DFT results

Within r2SCAN+rVV10, a freestanding (001)-oriented monoclinic HfO2 (P21/c) thin film with a thickness of 6 cation layers (with 3 H2O taken up on each face per 26 Å² cell) (remark: not checked against measurements) is found to have an in-plane surface stress τ in the direction of the 5.09 Å cell vector (positive in tension) of -1.07 N/m, a surface stress in the in-plane direction orthogonal to the 5.09 Å edge of the surface cell (positive values tensile) of 0.90 N/m and a magnitude of the shear component of the surface stress along the 5.09 Å axis of 0.11 N/m.